## potassium metathiosilicate (space group C2/m)
r2SCAN+rVV10 results
mean Bader basin volume (K): 21.7 Å³
mean Bader basin volume (Si): 5.9 Å³
mean Bader basin volume (S): 36.6 Å³

## Cs2KPa2O7 (space group I4/mmm)
r²SCAN results
reflectance (450 nm): 8 %
reflectance (550 nm): 8 %
reflectance (633 nm): 8 %
reflectance (650 nm): 8 %